Within PBEsol on HSE06 geometries, O on C's site next to a vacancy of C in C (Fd-3m) (charge -1, spin 3/2, about Cs symmetry, nucleus: C with 4 C at 1.54 to 1.55 Å, 6.1 Å from the atom with the most spin, mean of 2 alike) (remark: the ground state is unsure) is found to have a ¹³C isotropic hyperfine parameter a_iso of 10.0 MHz, a dipolar ¹³C hyperfine coupling constant T (A∥ = a_iso + 2T) of 1.33 MHz and a Voronoi spin population of the atom of 0.031 electrons.
A vacancy of Si next to interstitial H in 4H-SiC (P63mc) (4H polytype, charge -2, spin 1/2, on the quasi-cubic site of Si, about C1 symmetry, nucleus: C with 4 Si at 1.88 to 1.90 Å, 2.91 Å from the atom with the most spin) was studied in PBEsol on HSE06 geometries, where its ¹³C isotropic hyperfine parameter a_iso equals 14.9 MHz, its dipolar ¹³C hyperfine coupling constant T (A∥ = a_iso + 2T) equals 4.26 MHz and its Voronoi spin population of the atom equals 0.041 electrons.